First-principles data

## aqueous conversion of [Hf(H2P2O7)(OH)2(H2O)4] (capped trigonal prismatic, singlet, ligand bound by 1 phosphoryl O, protonated at phosphoryl O ×2) to [Hf(H2P2O7)(OH)2(H2O)3] (pentagonal bipyramidal, singlet, ligand bound by 2 phosphoryl O, protonated at phosphoryl O ×2), balanced by liquid water; ligand, in any protonation state: pyrophosphate
ωB97M-V/SMD//B3LYP-D4 with no outer waters results
remark: not checked against measurements
standard Gibbs energy change at 25 °C: -11.5 kJ/mol

## adsorbed Ta monomer at a type-B step (triangular microfacet) on Ru(0001)
transition-state theory on PBEsol results
remark: the same calculation in r2SCAN+rVV10 missed its lab check on barriers
rate per path of hopping along the step's foot (25 °C): 4.8 s⁻¹
rate per path of hopping along the step's foot (100 °C): 1000 s⁻¹
rate per path of hopping along the step's foot (250 °C): 450000 s⁻¹
rate per path of hopping along the step's foot (400 °C): 1.3e+07 s⁻¹

## one oxygen atom introduced into the amorphous Ni$_{55}$W$_{45}$ structure, single periodic cell, energetically preferred site, surrounded by W at 2.02, 2.07, 2.09, 2.12, 2.20 Å, static energies without ZPE
RPBE on rescaled r²SCAN geometries results
remark: not checked against measurements; a learned potential made the glass
solution energy at the most stable site (per atom, from triplet O2 gas): -1.75 eV

## adlayer of Me-amd on Al-terminated NiAl(100), 1.0 nm² cell, Me-amd: N,N'-dimethylacetamidinate
rev-vdW-DF2 results
work function (1.0 per nm²): 3.09 eV
mean Bader charge per adsorbate (1.0 per nm²): -1.00 e
work function (2.0 per nm²): 2.42 eV
mean Bader charge per adsorbate (2.0 per nm²): -1.03 e
work function (3.0 per nm²): 1.94 eV
mean Bader charge per adsorbate (3.0 per nm²): -1.04 e

## dimerized Si(100) (2×1) with a single H chemisorbed on every dimer atom, one impact of a neutral 15 eV Ar atom, normal incidence, impact parameter 1.92 Å to Si (1.2 Å below the top) and 0.14 Å to another Si (2.5 Å below the top), slab at 0 K
r²SCAN molecular dynamics results
remark: one trajectory, not a mean
greatest depth of the Ar (below the host's highest atom, negative above it): 1.20 Å
closest approach of the projectile to any H atom: 2.77 Å
closest approach of the projectile to any Si atom: 1.84 Å
greatest recoil energy of any of the slab's Si atoms: 3.08 eV
greatest recoil energy of any of the slab's H atoms: 0.14 eV

## amorphous indium gallium zinc oxide with an atomic ratio of In:Ga:Zn = 1:1:2, O atom (neighbours Zn at 1.92 Å (which has 4 O), Zn at 1.97 Å (4 O), Zn at 2.01 Å (4 O), In at 2.29 Å (6 O)), defect-free quenched configuration #6, spectral broadening 1 eV, measured ZnO peak used as the energy calibration standard
r²SCAN with half a core hole results
remark: not checked against measurements; a learned potential made the glass
peak cross-section of the O K-edge absorption (1st of 2 peaks): 1.04 Mb
peak cross-section of the O K-edge absorption (2nd of 2 peaks): 0.61 Mb

## the reaction Ni(CH2CHCH2)(Cp)* → Ni(cyclo[CCHCHCHCH])(CH2CHCH2)* + H* on Ni-terminated δ-Ni2Si(100) (axes b < a < c) precovered with 7.6 H per nm², 1.05 nm² cell
harmonic transition-state theory on rev-vdW-DF2 results
remark: this method missed its lab check on clean surfaces' barriers; the layer rearranges into a higher form than its reference, and a lower one may exist; DFT didn't follow the whole path; may be too fast, as any rise to the separated fragments isn't counted
log10 of the reaction probability per collision from the gas (300 °C, if the layer doesn't block it): -0.1

## hydroxylated α-Al2O3(0001), with 5.1 terminal OH and 5.1 bridging OH per nm², B atom (in BCl2; bonded to 2 Cl, and to 2 O of the surface) of reacted BCl3 (split into BCl2 (on O) and Cl (on Al)), coverage 0.73 per nm²
HSE06 ΔSCF on r²SCAN+rVV10 geometries results
remark: its lab check passed, but had no case like this; other products may be lower
core-level B 1s binding energy (from the vacuum level of the adsorbate-free surface, calibrated to one measured line): 198.75 eV

## an O vacancy near the interface of amorphous SiO2 on β-Ga2O3(-201), 0.9 Å into the β-Ga2O3 from interface 2, total charge +1, reaction: H in the O vacancy → the vacancy + H on a nearby anion
HISS results
remark: one path at one site in one model; the products have a lower arrangement; not checked against measurements
reverse barrier: 0.58 eV
reaction energy (final less initial state): 1.19 eV

## N vacancy near the SiO$_{2}$/polar-GaN interfaces, 1.3 Å into the GaN from its (0001) gallium-face interface with SiO$_{2}$ (interface 1)
HSE06 results
remark: one site in one model; a metastable level; the defect moves or rebonds away from this site; includes a wider rearrangement of the stack; a lower state of another sort isn't counted; its rebonding leaves an atom further out short of a bond; this method missed its lab check
transition level above valence band of GaN (+3/+2): 2.05 eV

## γ-InSe (space group R3m), Cr interstitial (Cr$_{\mathrm{i}}$)
r²SCAN+rVV10 with HSE06 band edges results
remark: a lower state may be missing; a further charge may be stable
lowest stable charge: 0.00 e

## W(CO)$_{6}$ at the clean hexagonal La$_{2}$O$_{3}$(0001) surface, molecular adsorption, coverage 0.83 nm⁻²
r²SCAN+rVV10 results
shortest bond from adsorbate O to surface La: 2.53 Å
shortest bond from adsorbate C to surface La: 3.06 Å
shortest bond from adsorbate C to surface O: 1.35 Å
largest change in W-C bond length on adsorption: 0.207 Å
largest change in C-O bond length on adsorption: 0.108 Å